When a single Ni atom adsorbed on TiN(111) with a monolayer of NH in the positions the next N layer would occupy is calculated with rev-vdW-DF2 (remark: the same calculation in r2SCAN+rVV10 missed its lab check on metal adatoms; the program warned about an electronic state; an idealized termination), the atomic adsorption energy with respect to the isolated atom (negative means binding) is -3.298 eV.

We ran r2SCAN on an O atom (bonded to 1 In and 2 Zn; 2.73 Å from the defect) at interstitial H (charge -1; as H on metal; nearest metals In at 1.9 Å, In at 2.0 Å, In at 2.7 Å, Zn at 2.9 Å and In at 3.2 Å) in amorphous indium gallium zinc oxide with an atomic ratio of In:Ga:Zn = 3:1:1 (remark: such values missed their lab check; a learned potential made the glass; usually not the lowest form at this charge; includes a lasting rearrangement of the glass) and found that its ¹⁷O quadrupole coupling C_Q (eQV_zz/h) is 5.66 MHz and its electric field gradient asymmetry parameter is 0.72.

When the gas-phase dissociative ionization e⁻ + Zn(NH2)2 → Zn(NH2) + NH2⁺ + 2 e⁻ is calculated with r2SCAN-D4//ωB97X-D3(BJ) (remark: not checked against measurements), the minimum energy thermochemically required for the reaction at 0 K is 14.52 eV.

We ran r2SCAN-D4//ωB97X-D3(BJ) on the gas-phase insertion Pt(MeCp)(CH3)3 + SiCl2 → Pt(SiCl2CH3)(MeCp)(CH3)2 (remark: the same calculation in ωB97M-V missed its lab check on activation energies) and found that its activation enthalpy at 298 K relative to the separated reactants on the singlet surface is 64.6 kJ/mol.

We ran HSE06 on an Ir interstitial in β-silicon nitride (net spin 1 μB at charge -2 and 0 μB at charge -3, in a metastable form at charge -3) (remark: one charge is never the lowest (negative U)) and found that its mass-weighted displacement ΔQ between charge states -2 and -3 is 1.03 amu^½ Å and its maximum atomic displacement between charge states -2 and -3 is 0.09 angstrom.

We ran r2SCAN+rVV10 with HSE06 band edges on Br on Te's site in trigonal Te [P3121] (remark: an unsure finite-size correction; spin-orbit coupling matters here, and is left out; a charge may not be stable; this method missed its lab check) and found that its (+/0) donor level above the valence band is 0.49 eV, its (+/0) donor level below the conduction band is 0.12 eV, its (0/-) acceptor level above the valence band is 0.55 eV and its (0/-) acceptor level below the conduction band is 0.06 eV.

We ran HSE06 + Boltzmann transport with a constant mean free path on monoclinic Al9 Rh2 [P21/c] (r2SCAN structure, axes a < b < c) (remark: the same calculation in r2SCAN missed its lab check) and found that its orientationally averaged weak-field ordinary Hall coefficient at 295 K is 5.87 ×10⁻¹⁰ m³/C.

When CrB-type ZrAl (r2SCAN structure, axes a < c < b) is calculated with r2SCAN + spin-orbit coupling, the ballistic conductance per unit area across the (001) plane is 0.410 ×10¹⁵ S/m², the ballistic conductance per unit area across the (100) plane is 0.815 ×10¹⁵ S/m², the ballistic conductance per unit area across the (010) plane is 0.401 ×10¹⁵ S/m², the ballistic conductance per unit area across the (110) plane is 0.790 ×10¹⁵ S/m², the ballistic conductance per unit area across the (101) plane is 0.713 ×10¹⁵ S/m² and the ballistic conductance per unit area across the (011) plane is 0.410 ×10¹⁵ S/m².

When WCl5 adsorbed on Si(100)-(2×1), with one Cl on each dimer atom (coverage 0.85 per nm², intact) is calculated with r2SCAN+rVV10, the deformation energy of the substrate is 0.00 eV, the adsorbate deformation energy is 0.00 eV, the adsorbate-surface interaction energy E_int at the adsorbed geometry is -0.40 eV, the nonlocal vdW term of the adsorption energy is -0.29 eV, the zero-point energy change upon adsorption (ΔZPE) is 0.01 eV and the highest harmonic wavenumber of the adsorbate is 419 cm⁻¹.

When O-site vacancy in 1:1 In:Zn amorphous oxide (cation atomic ratio) (162-atom sample no. 2, Fermi level at the conduction band minimum, against ½O2) is calculated with DD-PBE0 (remark: a learned potential made the glass; not checked against measurements), the combined formation (lowest) and long-range migration energy, E_f + E_b, in the +2 charge state is 3.46 eV.

When the insertion Ga(CH3)3(g) + SiH2(g) → Ga(SiH2CH3)(CH3)2(g) is calculated with ωB97X-D3(BJ), the Ga Hirshfeld charge (product) is 0.42 e and the Si Hirshfeld charge (product) is 0.16 e.

We ran PBE0-D3(BJ)//ωB97X-D3(BJ) on dissociative electron capture by gaseous PbI4 to give PbI3⁻ and atomic iodine (remark: not checked against measurements) and found that its minimum energy thermochemically required for the reaction at 0 K is -2.61 eV.